Simulation summary

Task: estimate the transition-state theory on rev-vdW-DF2//r2SCAN+rVV10 result for the reaction OH* + OctSH → C8H17S* + H2O (OctSH = 1-octanethiol) on amorphous HfO2 with 6.7 OH per 100 Å² of surface (lateral cell area 2.39 nm², under 10 Pa of gas) (remark: this method missed its lab check on sticking probabilities; a lower path may exist; one patch of a glass that a learned potential made).
Answer: log10 of the net rate per site in s⁻¹, ignoring competing reactions (150 °C) 0.8, log10 of the net rate per site in s⁻¹, ignoring competing reactions (250 °C) 0.8, log10 of the net rate per site in s⁻¹, ignoring competing reactions (350 °C) 0.8 and log10 of the net rate per site in s⁻¹, ignoring competing reactions (450 °C) 0.7

Q: What does transition-state theory on optB88-vdW//r2SCAN+rVV10 give for the reaction [C4H9S]* + Hf(NMe2)4 → NMe2* + [C4H9S]Hf(NMe2)3 (Hf(NMe2)4 = tetrakis(dimethylamido)hafnium) at a full inhibitor layer of butanethiol (bound by BuSH + OH* → C4H9S* + H2O; 3.8 per nm²), less one molecule per cell, on amorphous RuO2 film on Ru(0001) bearing 3.8 OH/nm² (model of the native oxide on Ru) (lateral cell area 1.57 nm², under 10 Pa of gas) (remark: not checked against measurements; from a constrained structure, not a true saddle; its electronic state is in doubt; one patch of a glass that a learned potential made; the reference layer relaxed to a lower form; the separated products may be too high; the true top may be higher; with estimated vibrations)?
A: The log10 of the net rate per site in s⁻¹, ignoring competing reactions (150 °C) is -9.6, the log10 of the net rate per site in s⁻¹, ignoring competing reactions (250 °C) is -6.4 and the log10 of the net rate per site in s⁻¹, ignoring competing reactions (350 °C) is -4.9.

Task: estimate the transition-state theory on rev-vdW-DF2//r2SCAN+rVV10 result for the reaction [C4H7O]* + MoO2Cl2 → Cl* + [C4H7O]MoO2Cl* at a full inhibitor layer of butanal (bound by butanal → C4H7O* + ½ H2; 3.8 per nm²) on bare Ru(0001) (1.57 nm² cell, gas at 10 Pa) (remark: not checked against measurements; from a constrained structure, not a true saddle; the product can fall back, so it assumes a further step that takes 1 s; with estimated vibrations).
Answer: log10 of the net rate per site in s⁻¹, ignoring competing reactions (250 °C) 1.1, log10 of the net rate per site in s⁻¹, ignoring competing reactions (400 °C) -2.1 and log10 of the net rate per site in s⁻¹, ignoring competing reactions (550 °C) -4.2

Q: What does transition-state theory on optB88-vdW//r2SCAN+rVV10 give for the reaction O-H* + Ru(acac)3 → O-Ru(acac)2* + Hacac (Ru(acac)3 = tris(acetylacetonato)ruthenium) at a full inhibitor layer of acetic acid (bound by AcOH + OH* → C2H3O2* + H2O; 3.4 per nm²), less one molecule per cell, on amorphous SiO2 with 4.1 OH per 100 Å² of surface (lateral cell area 1.45 nm², under 10 Pa of gas) (remark: not checked against measurements; crowded by its periodic images; from a constrained structure, not a true saddle; one patch of a glass that a learned potential made; the slab has a lower form; the top may be a constrained point on the way into the layer; with estimated vibrations)?
A: The log10 of the net rate per site in s⁻¹, ignoring competing reactions (150 °C) is -9.3, the log10 of the net rate per site in s⁻¹, ignoring competing reactions (250 °C) is -6.4 and the log10 of the net rate per site in s⁻¹, ignoring competing reactions (350 °C) is -6.1.

Task: estimate the transition-state theory on optB88-vdW//r2SCAN+rVV10 result for the reaction [C7H6O]* + Mo(CO)6 → [C7H6O]Mo(CO)5* + CO at a full inhibitor layer of benzaldehyde (bound by benzaldehyde → benzaldehyde*; 2.2 per nm²) on clean (100) surface of TiN (lateral cell area 1.78 nm², under 10 Pa of gas) (remark: not checked against measurements; a higher saddle may lie on the way; its electronic state is in doubt; no saddle was found; other bonds change too; the products lie above the transition state; with estimated vibrations).
Answer: log10 of the net rate per site in s⁻¹, ignoring competing reactions (150 °C) -2.5, log10 of the net rate per site in s⁻¹, ignoring competing reactions (250 °C) -2.3 and log10 of the net rate per site in s⁻¹, ignoring competing reactions (350 °C) -2.1

Q: What does transition-state theory on rev-vdW-DF2//r2SCAN+rVV10 give for the reaction AlHMe2 → AlMe2* + H* (AlHMe2 = hydridodimethylaluminium) at a full inhibitor layer of butanethiol (bound by BuSH → C4H9S* + ½ H2; 6.1 per nm²) on clean Cu(111) (lateral cell area 1.48 nm², under 10 Pa of gas) (remark: not checked against measurements; assumes that the H is carried off; from a constrained structure, not a true saddle; the top may be a constrained point on the way into the layer; with estimated vibrations)?
A: The log10 of the net rate per site in s⁻¹, ignoring competing reactions (150 °C) is -25.1, the log10 of the net rate per site in s⁻¹, ignoring competing reactions (250 °C) is -20.3 and the log10 of the net rate per site in s⁻¹, ignoring competing reactions (350 °C) is -16.9.

Task: estimate the transition-state theory on optB88-vdW//r2SCAN+rVV10 result for the reaction Hf(NMe2)4 → Hf(NMe2)3* + NMe2* (Hf(NMe2)4 = tetrakis(dimethylamido)hafnium) at a full inhibitor layer of (dimethylamino)dimethyl(octyl)silane (bound by SiMe2(nOct)(NMe2) → SiC11H26N* + CH3*; 1.3 per nm²) on clean W(110) (lateral cell area 1.48 nm², under 10 Pa of gas) (remark: not checked against measurements; a product has no bond to the surface, and might desorb; an unconfirmed saddle; includes a rearrangement of the surface; its electronic state is in doubt; the inhibitors move aside, over an unknown barrier; the product can fall back, so it assumes a further step that takes 1 s; with estimated vibrations).
Answer: log10 of the net rate per site in s⁻¹, ignoring competing reactions (150 °C) -19.3, log10 of the net rate per site in s⁻¹, ignoring competing reactions (250 °C) -17.0 and log10 of the net rate per site in s⁻¹, ignoring competing reactions (350 °C) -15.5

Q: What does transition-state theory on optB88-vdW//r2SCAN+rVV10 give for the reaction [C8H17O3P]H* + HfCp(NMe2)3 → [C8H17O3P]Hf(C5H5)(NMe2)2* + HNMe2 (HfCp(NMe2)3 = (cyclopentadienyl)tris(dimethylamido)hafnium) at a full inhibitor layer of octylphosphonic acid (bound by OctPO3H2 + NH2* → PC8H18O3* + NH3; 4.3 per nm²) on a-Si3N4 with 4.3 NH2/nm² and 4.3 NH/nm² (lateral cell area 1.16 nm², under 10 Pa of gas) (remark: not checked against measurements; from a constrained structure, not a true saddle; its edge-sharing tetrahedra may be unusually reactive; one patch of a glass that a learned potential made; the final products' energy is unknown; the slab has a lower form; with estimated vibrations)?
A: The log10 of the net rate per site in s⁻¹, ignoring competing reactions (150 °C) is -64.0, the log10 of the net rate per site in s⁻¹, ignoring competing reactions (250 °C) is -52.6 and the log10 of the net rate per site in s⁻¹, ignoring competing reactions (350 °C) is -44.8.

Q: What does transition-state theory on rev-vdW-DF2//r2SCAN+rVV10 give for the reaction [C4H9O3P]H* + Hf(NMe2)4 → [C4H9O3P]Hf(NMe2)3* + HNMe2 (Hf(NMe2)4 = tetrakis(dimethylamido)hafnium) at a full inhibitor layer of butylphosphonic acid (bound by BuPO3H2 → PC4H10O3* + H*; 2.8 per nm²) on wurtzite CoO(0001) with 5.7 bridging OH per nm² (a model of cobalt's native oxide) (1.40 nm² cell, gas at 10 Pa) (remark: not checked against measurements; a chelated product may be lower; a surface atom is drawn up, over an unknown barrier; an upper limit; this method nearly closes the oxide's gap; with estimated vibrations)?
A: The log10 of the net rate per site in s⁻¹, ignoring competing reactions (150 °C) is 4.1, the log10 of the net rate per site in s⁻¹, ignoring competing reactions (250 °C) is 4.1 and the log10 of the net rate per site in s⁻¹, ignoring competing reactions (350 °C) is 4.0.